{"formula": "TiV₇", "sg": "R3̄m", "case": "Hf replacing Ti, 1 in every 4 substituted", "xc": "GGA-PBEsol", "lattice constant a [Å]": 8.476, "lattice constant c [Å]": 10.40, "mean distance from the doped site to its 14 nearest neighbours [Å]": 2.837, "change in volume per atom [%]": 1.091}
{"formula": "PtTe₂", "sg": "P3̄m1", "case": "Ge replacing Pt, 1 in every 9 substituted", "xc": "r²SCAN", "lattice constant a [Å]": 4.032, "lattice constant c [Å]": 5.612, "mean distance from the doped site to its 6 nearest neighbours [Å]": 2.803, "change in volume per atom [%]": 0.728}
{"formula": "In₈BiAs₉", "sg": "R3m", "case": "well-separated dopants", "xc": "r²SCAN", "lattice constant a [Å]": 13.10, "lattice constant c [Å]": 21.38, "shortest distance between the two Bi atoms [Å]": 7.016}
{"formula": "In2Al", "sg": "C2/c", "case": "Ga substituting for Al, 1 in 8", "xc": "r²SCAN", "lattice constant a [Å]": 9.038, "lattice constant b [Å]": 7.045, "lattice constant c [Å]": 5.653, "mean distance from the doped site to its 10 nearest neighbours [Å]": 2.985, "change in volume per atom [%]": 0.206}
{"formula": "MgSnF6", "sg": "R-3", "case": "Sb substituting for Sn, 1 in 4", "xc": "HSE06", "lattice constant a [Å]": 5.452, "lattice constant c [Å]": 13.75, "mean distance from the doped site to its 6 nearest neighbours [Å]": 2.025, "change in volume per atom [%]": 1.199}
{"formula": "Ba₂CuO₂F₂", "sg": "I4/mmm", "xc": "r²SCAN", "lattice constant a [Å]": 3.909, "lattice constant c [Å]": 14.64}
{"formula": "alpha-RuP4", "sg": "P21/c", "xc": "r²SCAN", "lattice constant a [Å]": 4.703, "lattice constant b [Å]": 4.691, "lattice constant c [Å]": 7.122}
{"formula": "BaAs₃", "sg": "P2₁/c", "xc": "r²SCAN", "lattice constant a [Å]": 6.756, "lattice constant b [Å]": 8.075, "lattice constant c [Å]": 8.854, "density [g/cm³]": 5.146, "mean distance to the nearest neighbour [Å]": 2.677, "β of the conventional cell [°]": 104.6}
{"formula": "HfZrO", "sg": "P2/m", "xc": "r²SCAN", "lattice constant a [Å]": 5.173, "lattice constant b [Å]": 3.233, "lattice constant c [Å]": 5.601, "density [g/cm³]": 10.13, "mean distance to the nearest neighbour [Å]": 2.308, "mean distance from Zr to its 3 nearest neighbours [Å]": 2.316}
{"formula": "Ba₇In₃O₂", "sg": "P2/m", "case": "Y replacing Ba (site 3 of 4), 1 in every 14 substituted", "xc": "r²SCAN", "lattice constant a [Å]": 5.335, "lattice constant b [Å]": 5.560, "lattice constant c [Å]": 13.47, "mean distance from the doped site to its 2 nearest neighbours [Å]": 2.254, "change in volume per atom [%]": -2.639}
{"formula": "Sc₇Co₂Se₂", "sg": "Imm2", "case": "Bi replacing Sc (next to 3 Se), 1 in every 21 substituted", "xc": "r²SCAN", "lattice constant a [Å]": 3.531, "lattice constant b [Å]": 13.55, "lattice constant c [Å]": 9.082, "mean distance from the doped site to its 3 nearest neighbours [Å]": 3.213, "change in volume per atom [%]": 1.631}
{"formula": "Ga₂AsSb", "sg": "P1", "case": "Ge replacing Sb (site 3 of 4), 1 in every 8 substituted", "xc": "r²SCAN", "lattice constant a [Å]": 4.120, "lattice constant b [Å]": 7.193, "lattice constant c [Å]": 14.46, "mean distance from the doped site to its 4 nearest neighbours [Å]": 2.460, "change in volume per atom [%]": -1.457}